Simulation summary

| Formula | System | Functional | Remark | Position of the maximum in the electron ionisation cross-section [eV] |
|---|---|---|---|---|
| gaseous (CH2SiH2)2 | name: 1,3-disilacyclobutane | binary-encounter-Bethe (BEB) theory on Hartree-Fock orbitals with an ωB97M-V threshold | not checked against measurements | 66 |
| gaseous 4-MeC6H4NH2 | name: 4-methylaniline | binary-encounter-Bethe (BEB) theory on Hartree-Fock orbitals with an ωB97M-V threshold | not checked against measurements | 74 |
| gaseous SiOF | name: fluorooxosilicon | binary-encounter-Bethe (BEB) theory on Hartree-Fock orbitals with an ωB97M-V threshold | not checked against measurements | 92 |
| gaseous H2 | name: hydrogen | binary-encounter-Bethe (BEB) theory on Hartree-Fock orbitals with an ωB97M-V threshold | not checked against measurements | 71 |
| gaseous (CF3)2C=CH2 | name: hexafluoroisobutene | binary-encounter-Bethe (BEB) theory on Hartree-Fock orbitals with an ωB97M-V threshold | not checked against measurements | 116 |
| gaseous nOctSH | name: 1-octanethiol | binary-encounter-Bethe (BEB) theory on Hartree-Fock orbitals with an ωB97M-V threshold | not checked against measurements | 73 |
| gaseous GaFCl2 | name: dichlorofluorogallium | binary-encounter-Bethe (BEB) theory on Hartree-Fock orbitals with an ωB97M-V threshold | not checked against measurements | 84 |
| gaseous CH2(SiH3)2 | name: 1,3-disilapropane | binary-encounter-Bethe (BEB) theory on Hartree-Fock orbitals with an ωB97M-V threshold | not checked against measurements | 64 |